DFT results

## ZrHfO4 (Pc), Ta_Hf–N_O, polar orthorhombic phase, Hf and Zr in alternate (001) planes, charge +2, on the O site with 2 Hf at 2.04 to 2.13 Å and 1 Zr at 2.17 Å, atom: N with 1 O at 1.55 Å, 1 Ta at 2.13 Å, 1 Hf at 2.18 Å and 1 Zr at 2.33 Å, part of the defect
r2SCAN results
Bader charge of N (ground state): -0.93 e

## gas-phase reaction Pt(CH3)3Cp → Pt(CH3)2Cp + CH3
a collision-limit estimate on ωB97M(2)//PBE0-D3(BJ) with Lindemann falloff results
remark: not checked against measurements
log10 of an upper bound on the rate constant in s⁻¹ (300 °C, in 100 Pa of N2): -2.1